Calculated properties

LiAgTa₂O₆ (R3, #146), neutral Ta-on-Ag antisite defect (Ta(Ag)), 40-atom cell by PBEsol => average outward displacement of the defect's nearest neighbors -0.386 Å, maximum host-atom displacement 0.402 Å
Ga₃AlPAs₃ (Amm2, #38), neutral Al vacancy (V(Al)), 32-atom cell by PBE => average outward displacement of the defect's nearest neighbors -0.243 Å, maximum host-atom displacement 0.276 Å